First-principles data

| crystal | symmetry | theory | density of states within about 0.2 eV of the Fermi level [states/eV per atom] |
|---|---|---|---|
| Cl2P2SbTa | P-6m2 | r2SCAN meta-GGA | 0.563 |
| Au3In3Ti2 | Amm2 | GGA-PBE | 0.643 |